Calculated properties

r2SCAN+rVV10 + harmonic transition-state theory on rescaled r2SCAN geometries and vibrations gives B diffusing interstitially in Ta (P4₂/mnm, #136) (in the fastest direction, within the (001) plane, under 1 bar each of B2H6 and H2, as if the solution stayed dilute and no compound formed) (remark: the same calculation in r2SCAN missed its lab check on diffusivities; beyond the dilute limit, so only a formal value) a log₁₀[Φ/(atoms m⁻¹ s⁻¹)] at 100 °C of 20.7, a log₁₀[Φ/(atoms m⁻¹ s⁻¹)] at 400 °C of 23.9 and a log₁₀[Φ/(atoms m⁻¹ s⁻¹)] at 800 °C of 25.5.